compound & symmetry & case & theory & remark & result & expt. \\
\hline
magnesium oxide & P3m1, #156 & - & r2SCAN+D4 & - & average ε$_∞$ 2.830; n$_{avg}$ (long-wavelength limit, mean over directions) 1.682; Δn (n$_e$ − n$_o$) 0.014 & MgO (periclase, Fm-3m): refractive index = 1.737 (single crystal, at 589 nm, synthetic); MgO (rocksalt, Fm-3m): electronic permittivity = 2.94 \\
cesium silver oxide (Cs$_3$AgO) & P6$_3$/mmc, #194 & - & r2SCAN+D4 & - & static dielectric constant κ 9.8 & - \\
HfRh & Cmcm & - & PBEsol & - & electronic density of states near the Fermi level (within about 0.2 eV) 0.579 states/eV per atom; average Fermi velocity 4.296 10⁵ m/s; direction-averaged Drude plasma frequency 4.302 eV; ρ$_{0λ}$ averaged over transport directions 13.14 10⁻¹⁶ Ω m² & - \\
YRh2NiB & P4/mmm & +2% uniaxial strain along [100], other dimensions held & r2SCAN & without LO-TO splitting & highest Γ-point phonon frequency 522 cm^-1 & - \\
Sc-Pt-Zn compound Sc$_3$PtZn$_2$ & P$\bar{3}$m1, #164 & - & PBEsol & - & resistivity ρ at 300 K 46.0 uOhm cm & - \\
Li-Ni-Al compound LiNiAl$_2$ & Fm$\bar{3}$m, #225 & - & r2SCAN & - & electronic density of states near the Fermi level (within about 0.2 eV) 0.242 states/eV per atom; average Fermi velocity 9.527 10⁵ m/s; direction-averaged Drude plasma frequency 6.931 eV; ρ$_{0λ}$ averaged over transport directions 10.03 10⁻¹⁶ Ω m² & - \\
Ru$_6$GeSi$_2$ & P$\bar{6}$, #174 & - & PBEsol & without LO-TO splitting & highest Γ-point phonon frequency 467 cm^-1 & - \\
tin lead silicide (Sn$_2$PbSi$_5$) & Cmm2, #35 & - & PBEsol & - & electronic density of states near the Fermi level (within about 0.2 eV) 0.093 states/eV per atom; arithmetic mean of the Voigt and Reuss shear moduli 33.58 GPa; E$_{Hill}$ 85.65 GPa; Voigt-Reuss-Hill Poisson ratio ν$_{VRH}$ 0.275; aggregate compressional wave velocity V$_P$ 4.757 km/s; transverse sound velocity v$_t$ of the polycrystalline aggregate 2.648 km/s & - \\
Ti$_4$CO & P2/m, #10 & same cell size and shape as Zr$_4$CO & HSE06 & - & lowest zone-center optical phonon frequency (negative if imaginary) 69.98 cm^-1 & - \\
LuIn3O4F4 & P1 & - & r2SCAN50+SOC & doubtful: it includes the strain energy of another functional's geometry & enthalpy of mixing ΔH$_{mix}$ from the P21/c end members InOF and LuOF 10.86 meV/atom & - \\
Ba-Sr-In compound Ba$_2$SrIn & P4/mmm, #123 & - & PBEsol+D3(BJ)+SOC & - & electronic density of states near the Fermi level (within about 0.2 eV) 0.993 states/eV per atom; average Fermi velocity 2.699 10⁵ m/s & - \\
Hf$_2$CSi & P6$_3$/mmc, #194 & - & PBEsol & - & bulk modulus B$_0$ 173 GPa & - \\